Calculated properties

With r2SCAN, we obtain for hexagonal LaTe (P63/mmc) a ΔEf of -1.76 eV per atom. In experiments on LaTe (Fm-3m), the formation enthalpy is -279.2 kJ/mol (298 K, Knudsen effusion mass spectrometry).
Calculations on cubic MnRu2Sb (Fm-3m) with PBE yield a ΔEf of -0.07 eV per atom.
Calculations on Pb2VTcO6 (P4/mbm) with r²SCAN+U yield a ΔEf of -1.80 eV per atom.
Calculations on rhombohedral TbB3O6 (R3) with PBE yield a ΔEf of -2.66 eV per atom.
With PBE, we obtain for KLiHfF6 (P42/mmc) a ΔEf of -3.41 eV per atom.
Calculations on hexagonal Na3LaO4 (P63/mmc) with r2SCAN yield a ΔEf of -2.01 eV per atom.
With r²SCAN+U, we obtain for monoclinic CoI2 (C2) a ΔEf of -0.29 eV per atom. Experiment gives CoI2 (P-3m1) a formation enthalpy of -88.7 kJ/mol (298 K).
With PBE, we obtain for hexagonal ScCsCl3 (P63/mmc) a ΔEf of -2.03 eV per atom.
Calculations on cubic AlAuMnLi (F-43m) with r2SCAN yield a ΔEf of -0.39 eV per atom.
Calculations on trigonal CrAsO3 (P-31c) with r²SCAN+rVV10 yield a ΔEf of -1.90 eV per atom.
Calculations on KZn2(BO3)Cl2 (R32) with r2SCAN yield a ΔEf of -2.04 eV per atom.
Calculations on orthorhombic Ni3Ge2P (Cmcm) with r2SCAN yield a ΔEf of -0.33 eV per atom.
Calculations on Tl2SiCl6 (Fm-3m) with r2SCAN yield a ΔEf of -1.28 eV per atom.
Calculations on hexagonal Sn3Zr5Sb (P63/mcm) with r2SCAN yield a ΔEf of -0.69 eV per atom.
Calculations on triclinic PtPdI4 (P-1) with optB86b-vdW yield a ΔEf of -0.11 eV per atom.
Calculations on monoclinic RuSbS (P21/c) with r2SCAN yield a ΔEf of -0.54 eV per atom.